Calculated properties

Compound & Space group & System & Functional & Electronic DOS in a window of about ±0.4 eV centered on the Fermi energy [states/eV per atom] \\
\hline
Ti5Se8 & C2/m & V_Se^{0} (site 1 of 3), 26-atom supercell & rev-vdW-DF2 & 0.827 \\
NbMo3S4Se4 & Pmm2 & - & r2SCAN meta-GGA & 0.317 \\